| formula | symmetry | case | method | remark | result |
|---|---|---|---|---|---|
| Ge(111), with one H on each top Ge atom | - | reaction Ge-H* + AlMe3 → Ge-AlMe2* + CH4 (ligand exchange on a hydrogen-ended surface), 1.25 nm² cell | ωB97M-V//r²SCAN+rVV10 | not checked against measurements | activation barrier (from the adsorbed state) 1.12 eV; transition-state energy (relative to the separated reactants) 0.66 eV; reverse barrier (from the adsorbed products) 1.74 eV; overall barrier (largest rise from any state to a later one, desorption included) 1.12 eV |
| (2×1)-reconstructed silicon (100) surface with one bromine atom bonded to each dimer atom | - | one impact of a neutral 5 eV H atom, normal incidence, impact parameter 0.93 Å to Br (2.1 Å above the top) and 0.70 Å to Si (at the top), slab at 0 K, at the instant of peak force on the projectile | RPBE on r²SCAN geometries | not checked against measurements; one trajectory, not a mean | potential energy (relative to the slab at rest and the projectile far away) 4.45 eV |
| aqueous [Hf(C₃H₄O₃)(H₂O)₆]²⁺ ion | - | dodecahedral, singlet, ligand bound by 1 alcohol O and 1 carboxyl O; ligand, in any protonation state: L-lactate | B3LYP-D4/C-PCM with no outer waters | - | highest harmonic wavenumber 3819 cm-1 |
| bare Mo(110) | - | Co atom (in C11H10Co2O5; bonded to 4 C and Co, and to Mo of the surface) of the adsorbed product of the step CCTBA → CO* + C11H10Co2O5* (CCTBA dissociates at its Co-C bond), coverage 0.89 per nm² | RPBE ΔSCF on r²SCAN+rVV10 geometries | not checked against measurements; the product may have lower forms; less sure for a transition metal in a compound | core-level Co 2p3/2 binding-energy shift (relative to Co bonded to 5 C and Co in gaseous CCTBA, after adding the adsorbate-free surface's work function) -3.01 eV |
| rhombohedral BTO | - | gallium-on-titanium substitution (Ga_Ti) | r²SCAN with HSE06 band edges + a polaron self-interaction correction | a charge may not be stable; the host's gap is unsure; the carriers probably lie mostly on the host's atoms; this method missed its lab check | transition level above valence band (+1/0) 0.50 eV; transition level below conduction band (+1/0) 3.46 eV |
| amorphous In-Ga-Zn-O (In:Ga:Zn = 5:1:3) | - | O atom (bonded to 3 In and 1 Zn; 3.05 Å from the defect) at an O vacancy holding two H (charge +2; as one H on metal and a hydroxyl; the missing O was bonded to 2 In, 1 Ga and 1 Zn; nearest metals In at 2.2 Å, Zn at 2.2 Å, In at 2.3 Å, Ga at 2.3 Å and In at 3.4 Å) | HSE06 on r²SCAN geometries | such values missed their lab check; a learned potential made the glass | quadrupole coupling C_Q of ¹⁷O -3.63 MHz |
| distorted, bare (100) slab of cubic TaN | - | surface Ta atom (bonded to H and 5 N; 0.5 Å below the adsorbate-free surface's top heavy atom) beside reacted HI (split into I (on Ta) and H (on Ta)), coverage = 0.65/nm2 | RPBE ΔSCF on r²SCAN+rVV10 geometries | its lab check passed, but had no case like this; the thin slab distorts; the surface is metastable, as it has a lower form; the slab is probably too thin, so it may be 0.4 eV off; other products may be lower | core-level Ta 4f7/2 binding-energy shift (relative to the substrate's own line) -0.26 eV |
| atomic H on the Si-terminated C49-TiSi2(021) surface | - | axes a < c < b, 1.2 H atoms/nm², most stable site | rev-vdW-DF2 | the real surface would probably be partly covered by its own adatoms | vibrational frequency of H in the fixed host (lowest of three modes) 547 cm⁻¹; vibrational frequency of H in the fixed host (middle of three modes) 554 cm⁻¹; vibrational frequency of H in the fixed host (highest of three modes) 1722 cm⁻¹ |
| wurtzite GaN | P63mc | Mn on Ga's site next to S on N's site, net spin 3 μB at charge +2 and 4 μB at charge +1 | HISS | the pair isn't bound at some charges | mass-weighted displacement ΔQ between the charge states (+2/+1) 1.47 amu^½ Å; largest displacement of an atom between the charge states (+2/+1) 0.16 Å |
| diffusion of the interstitial C along the coincidence interface of NiAl(110) with Si-terminated 3C-SiC(111) | - | lattices matched 10:14 by surface cells, in-plane rotation 10.9°, SiC lattice strained to fit by 1.4% and -0.6% | r²SCAN | this method missed its lab check; an idealized interface | migration barrier (along [001]) 2.21 eV; migration barrier (along [1-10]) 1.89 eV; migration barrier in the easiest direction minus the bulk's 1.46 eV; migration barrier in the easiest direction minus the bulk's, plus the segregation energy -0.79 eV |
| gaseous SiH | - | name: silylidyne radical | binary-encounter-Bethe (BEB) theory on G0W0 levels//ωB97X-D3(BJ) | not checked against measurements | electron energy at the peak of the ionization cross section 48 eV |
| cubic RhAl (rhodium aluminide) | Pm-3m | V_Al–Ar complex, Ar with 8 Rh and 6 Al neighbors | r²SCAN | rough, from a coarse k-mesh | relaxation volume 10.4 Å³ |
| reaction Co(acac)2(g) + 2 SiH2I2(g) → CoSi2(s) + 3/2 CH3CCC(CH3)O(g) + 5/2 CO(g) + 5/2 H2(g) + 4 HI(g) | - | acac: acetylacetonate | r²SCAN+rVV10//rev-vdW-DF2 | this method missed its lab check, putting depositions too far uphill | electronic reaction energy 8.94 eV; reaction free energy with each gas at 1 bar (200 °C) 2.73 eV; reaction free energy with each gas at 1 bar (300 °C) 1.64 eV; reaction free energy with each gas at 1 bar (400 °C) 0.54 eV |
| gaseous GeCl2(NCMe) | - | name: (acetonitrile)dichlorogermanium | G0W0@ωB97X-D3(BJ)//ωB97X-D3(BJ) | - | binding energy of occupied level 1 (counted from the highest, with levels of like energy grouped) 9.3 eV; binding energy of occupied level 2 (counted from the highest, with levels of like energy grouped) 10.5 eV; binding energy of occupied level 3 (counted from the highest, with levels of like energy grouped) 10.8 eV; binding energy of occupied level 4 (counted from the highest, with levels of like energy grouped) 11.2 eV; binding energy of occupied level 5 (counted from the highest, with levels of like energy grouped) 11.7 eV; binding energy of occupied level 6 (counted from the highest, with levels of like energy grouped) 12.4 eV |
| fluorinated m-HfO₂(-111) slab with 18.3 F atoms per nm² of surface | - | Hf atom (bonded to 4 N, and to F of the surface) of intact adsorbed Hf(NEtMe)4, coverage = 0.76/nm2 | HSE06 ΔSCF on r²SCAN+rVV10 geometries | its lab check passed, but had no case like this; the surface is metastable, as it has a lower form; its calibration, in a metal, may not carry over; a bond of the surface opens; less sure for a transition metal in a compound | core-level Hf 4f7/2 binding energy (from the vacuum level of the adsorbate-free surface, calibrated to one measured line) 21.65 eV |
| hexagonal lanthana | - | pair made of an yttrium-on-lanthanum substitution and a silicon-on-lanthanum substitution (Y_La–Si_La), charge +1, atom: O with 1 Si at 1.68 Å, 1 Y at 2.28 Å and 2 La at 2.46 to 2.47 Å, 1.7 Å from the defect | PBEsol ΔSCF on r²SCAN geometries | such values missed their lab check | core-level O 1s binding-energy shift (relative to the same site in the perfect crystal) 1.35 eV; core-level O 1s binding-energy shift (relative to the mean over O's sites in the perfect crystal) 1.48 eV |
| amorphous In-Ga oxide (In:Ga = 1:5) | - | O atom (bonded to 1 In and 2 Ga; 3.85 Å from the defect) at an O vacancy holding one H (charge -1; as H on metal; the missing O was bonded to 4 Ga; nearest metals Ga at 1.4 Å, Ga at 1.8 Å, Ga at 2.3 Å, Ga at 2.5 Å and Ga at 3.3 Å) | r²SCAN | such values missed their lab check; a learned potential made the glass; it may ionize in a larger cell; metals trap two of the electrons, and in HSE06 such forms are almost never as stable as charge +1 | quadrupole coupling C_Q of ¹⁷O 4.83 MHz; field-gradient asymmetry η 0.41 |
| product-side complex on the gas-phase ligand-exchange pathway from TaH₂(CH₃O)₃ + AlH₃ to TaH₃(CH₃O)₂ + AlH₂(CH₃O) | - | in the singlet electronic state | ωB97X-D3(BJ) | - | entropy at 298 K and 1 bar relative to the separated reactants -164.4 J/(mol K); O-Al distance (additional bond between the two reactants) 1.85 Å; O-Al Mayer bond order (additional bond between the two reactants) 0.63; total Hirshfeld charge on the first reactant's atoms 0.09 e |
| adlayer of atomic Cu on Al/Cu-terminated θ-CuAl2(101) | - | 1.41 nm² of surface per periodic cell | RPBE//rev-vdW-DF2 | not checked against measurements; the surface itself rearranges; may be far too high, as forms that rebuild the surface were set aside | mean formation energy per adsorbate (8.5 per nm², against Cu(s)) -0.10 eV |
| 4H-SiC | P63mc | Mg on Si's site next to P on C's site, 4H polytype, charge +1, spin 1, on the quasi-cubic site of C and the quasi-cubic site of Si, about Cs symmetry, nucleus: Mg with 4 C at 2.02 to 2.44 Å and 1 P at 2.36 Å, part of the defect, 2.11 Å from the atom with the most spin | PBEsol on HSE06 geometries | the isotropic part lacks core polarization | isotropic ²⁵Mg hyperfine coupling a -0.07 MHz; axial ²⁵Mg hyperfine coupling b (A∥ = a + 2b) -1.03 MHz |
| gaseous ZrCl2(OEt) | - | name: dichloro(ethoxo)zirconium | G0W0@ωB97X-D3(BJ)//ωB97X-D3(BJ) | not checked against measurements | binding energy of occupied level 1 (counted from the highest, with levels of like energy grouped) 7.4 eV; binding energy of occupied level 2 (counted from the highest, with levels of like energy grouped) 11.3 eV; binding energy of occupied level 3 (counted from the highest, with levels of like energy grouped) 11.6 eV; binding energy of occupied level 4 (counted from the highest, with levels of like energy grouped) 11.8 eV; binding energy of occupied level 5 (counted from the highest, with levels of like energy grouped) 11.9 eV; binding energy of occupied level 6 (counted from the highest, with levels of like energy grouped) 12.6 eV |
| interstitial O at the interfaces of SiO₂ on both polar surfaces of GaN | - | 0.8 Å into the amorphous SiO2 from interface 1, the Ga face, (0001), of GaN against SiO2, bonded to 2 Ga + 1 Si at charge +1, bonded to 1 Ga + 1 Si at charge -2 | TASK | one site in one model; the defect moves or rebonds away from this site; the same calculation in HSE06 missed its lab check | effective correlation energy U (charge 0) 1.28 eV; effective correlation energy U (charge -1) 0.29 eV |
| bare (101) surface of anatase TiO₂ | - | reaction SiH2Cl2 → SiH2Cl* + Cl* (dissociative adsorption), calculated in a cell of 1.16 square nanometers | RPBE//r²SCAN+rVV10 | not checked against measurements | adsorption energy before reaction (negative if bound) 0.29 eV; reaction energy (from the separated reactants to the product, at the best site found) -0.08 eV |
| OH-terminated bixbyite In₂O₃(111) with a bridging OH density of 3.4 nm⁻² | - | In atom (in CH4InO; bonded to O and C, and to 2 O of the surface) of the adsorbed product of the step O-InMe2* + H2O → O-InMe(OH)* + CH4 (earlier: InMe3 binds at O-H and loses Me as CH4), coverage = 0.56/nm2 | PBEsol ΔSCF on r²SCAN+rVV10 geometries | not checked against measurements; the product may have lower forms | core-level In 3d5/2 binding-energy shift (relative to In bonded to 3 C in gaseous InMe3) -1.29 eV |